Calculated properties

We ran r²SCAN+U on Ba₂MnReO₆ in Fm-3m, no. 225 and found that its electronic DOS at the Fermi energy is 0.33 per eV per atom.

When LaMnSi in P4/nmm, no. 129 is calculated with DFT-r2SCAN, the electronic DOS at the Fermi energy is 0.32 per eV per atom.

We ran DFT-r2SCAN on BaAg₂O₃ in Pmmn, no. 59 and found that its electronic DOS at the Fermi energy is 0.25 per eV per atom.

When Ba₂In₄Ga₃Al in P-4m2, no. 115 is calculated with DFT-r2SCAN, the electronic DOS at the Fermi energy is 0.23 per eV per atom.

We ran r²SCAN+rVV10 on monoclinic 1T'-WTe₂ and found that its electronic DOS at the Fermi energy is 0.13 per eV per atom.

We ran DFT-r2SCAN on FeNiSn₄ in P4/mcc, no. 124 and found that its electronic DOS at the Fermi energy is 0.31 per eV per atom.

When SmZn3 in Pnma is calculated with DFT-r2SCAN, the electronic DOS at the Fermi energy is 0.48 per eV per atom.

We ran DFT-r2SCAN on Ta₂Nb₅Ni₆ in R-3m, no. 166 and found that its electronic DOS at the Fermi energy is 1.02 per eV per atom.

We ran DFT-r2SCAN on Ca₂MnIr₄Ge₃ in P-4m2, no. 115 and found that its electronic DOS at the Fermi energy is 0.33 per eV per atom.

We ran DFT-r2SCAN on Ta6PtGa in Pm-3 and found that its electronic DOS at the Fermi energy is 1.20 per eV per atom.

We ran r²SCAN+rVV10 on Ba₆AsS₂I₃ in C2/m, no. 12 and found that its electronic DOS at the Fermi energy is 0.41 per eV per atom.

When AgMn₃O₈ in C2/m, no. 12 is calculated with r²SCAN+U, the electronic DOS at the Fermi energy is 0.16 per eV per atom.